formula & space group & method & theoretical band gap including spin-orbit coupling [eV] \\
\hline
MgSn3 & Pm-3m, No. 221 & r²SCAN & 0.00 \\
YRh5SnP2 & P4/mmm, No. 123 & r²SCAN & 0.00 \\
Cu4AgSn & F-43m, No. 216 & r²SCAN & 0.00 \\
Hf3V2Ga6 & Pmmn, No. 59 & r²SCAN & 0.00 \\
Ir5GaAl4 & P4/mmm, No. 123 & r²SCAN & 0.00 \\
La16Co5Ir3 & Cm, No. 8 & r²SCAN & 0.00 \\
Na4Rh3IrS8 & R-3m, No. 166 & r²SCAN & 1.00 \\
Hf4InGaN2 & P-6m2 & r²SCAN & 0.00 \\
HfB12 & Fm-3m, No. 225 & r²SCAN & 0.00 \\
Sr4Bi2Sb & I-42d, No. 122 & r2SCAN+rVV10 & 0.00 \\
BiSbTe2 & P3m1 & HSE & 0.00 \\
Au3Bi2Sb & Cmcm, No. 63 & r2SCAN+rVV10 & 0.00 \\
Cm3Si2S8I & C2/c, No. 15 & r²SCAN & 2.25 \\
Ca2ScInO & P4/mmm & HSE & 0.00 \\
RaMoO3 & P4/mmm, No. 123 & r2SCAN+U & 0.00 \\
NbIrAl & P-62m, No. 189 & r²SCAN & 0.00 \\
LiUAsN & P4/nmm, No. 129 & r²SCAN & 0.00 \\
La3PtSi2 & Pnma, No. 62 & r²SCAN & 0.00 \\
MnNiSb4 & P2/m, No. 10 & r²SCAN & 0.00 \\
Ba6Pt2Br3Cl & C2/m, No. 12 & r2SCAN+rVV10 & 0.00 \\
ZrAsTe & Immm & HSE & 0.00 \\
Ca2Ni5Sb3 & Cmc21 & r²SCAN & 0.00 \\
BiPd3O6 & Cmmm, No. 65 & r²SCAN & 0.00 \\
Sc3HfCu2 & P4/mmm, No. 123 & r²SCAN & 0.00 \\